{"formula": "CaMg₃O₈", "sg": "#148", "xc": "r²SCAN+rVV10", "remark": "doubtful: it includes the strain energy of another functional's geometry", "energy of mixing from MgO2 and CaO2 in the Pa-3 structure [meV/atom]": 11.44}